Computed values

According to PET-OMAD-S (machine-learned potential), ordered Al0.75Ga0.25P0.25As0.25Sb0.5 (Amm2, orthorhombic) has a ΔH_f of -0.24 eV per atom.
At the WC level, In2AlP2Sb (P3m1) (remark: doubtful: it includes the strain energy of another functional's geometry) shows a ΔH_f of -0.20 eV per atom.
According to r²SCAN, BaAuSiGe2 (I4mm, tetragonal) has a ΔH_f of -0.45 eV per atom.
According to RPA@r2SCAN, L10 TaIr has a ΔH_f of -0.63 eV per atom.
At the HSE06 level, ordered Ga2Sb0.5P0.5Bi (I-4, tetragonal) shows a ΔH_f of -0.17 eV per atom.
According to MACE-MPA-0 (machine-learned potential), Be4TeSe3 (Amm2) has a ΔH_f of -0.62 eV per atom.
At the PET-OMAD-S (machine-learned potential) level, Tl2PtBr4Cl2 (I4/mmm, tetragonal) shows a ΔH_f of -0.73 eV per atom.
At the LDA level, AuBiOSe (P4/nmm) shows a ΔH_f of -0.69 eV per atom.
At the r²SCAN level, Li2HfP2 (P-3m1, trigonal) shows a ΔH_f of -1.07 eV per atom.
According to r²SCAN, ordered Ga0.8Al0.2P0.8As0.2 (I-4m2, tetragonal) has a ΔH_f of -0.55 eV per atom.
According to WC, K2H2SSe (Pm, monoclinic) (remark: doubtful: it includes the strain energy of another functional's geometry) has a ΔH_f of -0.73 eV per atom.
According to MACE-MPA-0 (machine-learned potential), Na2CdGeSe4 (I-42m, tetragonal) has a ΔH_f of -0.71 eV per atom.
According to PBEsol, ZnAl2SnAs4 (I-42m, tetragonal) has a ΔH_f of -0.29 eV per atom.
At the PBEsol level, Sr2RuInO6 (Fm-3m, cubic) (remark: not the ground state) shows a ΔH_f of -1.97 eV per atom.
According to HSE06, matlockite PbFCl has a ΔH_f of -1.85 eV per atom. Experimentally, PbFCl (P4/nmm) has a formation enthalpy of -534.7 kJ/mol, or -1.847 eV/atom (298 K).
At the r²SCAN level, Sc2Mg (Cmcm, orthorhombic) shows a ΔH_f of -0.04 eV per atom.
At the rev-vdW-DF2 level, La2Rh (Pnnm, orthorhombic) (remark: doubtful: it includes the strain energy of another functional's geometry) shows a ΔH_f of -0.50 eV per atom.
According to HSE06, Ge3Sn (P-4m2) (remark: doubtful: it includes the strain energy of another functional's geometry) has a ΔH_f of 0.05 eV per atom.
According to HSE06, Mg2ZnO3 (C2/c, monoclinic) (remark: doubtful: it includes the strain energy of another functional's geometry) has a ΔH_f of -2.34 eV per atom.
At the r2SCAN+rVV10 level, ScTiAg4Al2 (P4/mmm) shows a ΔH_f of -0.21 eV per atom.
According to r2SCAN+rVV10, ordered Ti0.25Hf0.75S1.25Se0.75 (P3m1, trigonal) has a ΔH_f of -1.67 eV per atom.
According to rev-vdW-DF2, TaTiW8 (P-1) (remark: doubtful: it includes the strain energy of another functional's geometry) has a ΔH_f of -0.07 eV per atom.
According to SCAN, IrGa2 (Fm-3m) has a ΔH_f of -0.48 eV per atom.
According to r2SCAN+SOC, Ag2B (P-3m1, trigonal) has a ΔH_f of 0.25 eV per atom.